With RS-DDH, we obtain for CrAlF6 in R-3, no. 148 a largest local spin magnetic moment μ_spin of 2.857 Bohr magnetons. Calculations on Sr2LaRuO6 in P-1, no. 2 with TM yield a largest local spin magnetic moment μ_spin of 2.018 Bohr magnetons and a median optical transition energy of 5.985 eV. Calculations on LiHoO2 in R-3m, no. 166 with r2SCAN0 yield a largest local spin magnetic moment μ_spin of 3.937 Bohr magnetons. Calculations on GdSBr in P4/nmm, no. 129 with GGA-PBEsol yield a largest local spin magnetic moment μ_spin of 6.761 Bohr magnetons. With GGA-PBEsol, we obtain for SrCu2BiF8 in P-1 a largest local spin magnetic moment μ_spin of 0.413 Bohr magnetons. With LDA, we obtain for Mn2SiSe4 in I-42m, no. 121 a largest local spin magnetic moment μ_spin of 4.314 Bohr magnetons. With r²SCAN, we obtain for MgMnF6 in Fm-3m (spins parallel) a largest local spin magnetic moment μ_spin of 2.402 Bohr magnetons. Calculations on Ba2CuSi2O7 in P-421m, no. 113 (under 6 GPa) with GGA-PBEsol yield a largest local spin magnetic moment μ_spin of 0.616 Bohr magnetons. With GGA-PBEsol, we obtain for Cr4SnS8 in F-43m, no. 216 (moments at tetrahedral angles) a largest local spin magnetic moment μ_spin of 2.586 Bohr magnetons and an E − E(FM start) of 18.11 meV per Cr atom. Calculations on Fe4TiSnO8 in I-4m2, no. 119 with PBE+U yield a largest local spin magnetic moment μ_spin of 3.730 Bohr magnetons. With r²SCAN, we obtain for MnGe4Se5 in I4, no. 79 (remark: not the ground state) a largest local spin magnetic moment μ_spin of 4.526 Bohr magnetons. Calculations on WRhCoCu in F-43m, no. 216 with MGGAC (remark: doubtful) yield a largest local spin magnetic moment μ_spin of 1.406 Bohr magnetons.